First-principles data

α-quartz SiO2 (space group P3221), Li–Ga defect pair (Li_i–Ga_Si), charge -1, spin 1/2, about C1 symmetry, nucleus: O with 1 Si at 1.57 Å and 1 Ga at 1.85 Å, 1.85 Å from the atom with the most spin | HSE06 (remark: this charge is never the stable one) | principal ¹⁷O hyperfine value (smallest in size): -52.1 MHz | principal ¹⁷O hyperfine value (middle in size): -52.4 MHz | principal ¹⁷O hyperfine value (largest in size): -70.0 MHz | core-polarization part of the isotropic ¹⁷O hyperfine coupling: 3.66 MHz
corundum (Al2O3), Y–C defect pair (Y_Al–C_Al), charge +2, spin 1/2, about C1 symmetry, nucleus: O with 3 Al at 1.82 to 2.01 Å, with the most spin | HSE06 | principal ¹⁷O hyperfine value (smallest in size): 61.8 MHz | principal ¹⁷O hyperfine value (middle in size): 62.0 MHz | principal ¹⁷O hyperfine value (largest in size): -257 MHz | core-polarization part of the isotropic ¹⁷O hyperfine coupling: 89.4 MHz
rutile SnO2 (space group P42/mnm), Mo substituting for Sn (Mo_Sn), charge 0, spin 1, about C2h symmetry, nucleus: O with 1 Mo at 2.01 Å and 2 Sn at 2.09 Å, 2.01 Å from the atom with the most spin, mean of 2 alike | HSE06 | principal ¹⁷O hyperfine value (smallest in size): 0.75 MHz | principal ¹⁷O hyperfine value (middle in size): 3.65 MHz | principal ¹⁷O hyperfine value (largest in size): 7.35 MHz | core-polarization part of the isotropic ¹⁷O hyperfine coupling: -1.02 MHz
hafnon (HfSiO4), Y–N defect pair (Y_Hf–N_O), charge 0, spin 1, about Cs symmetry, nucleus: O with 1 Si at 1.62 Å, 1 Hf at 2.18 Å and 1 Y at 2.25 Å, 2.67 Å from the atom with the most spin | HSE06 | principal ¹⁷O hyperfine value (smallest in size): -2.82 MHz | principal ¹⁷O hyperfine value (middle in size): -3.37 MHz | principal ¹⁷O hyperfine value (largest in size): -7.76 MHz | core-polarization part of the isotropic ¹⁷O hyperfine coupling: 1.20 MHz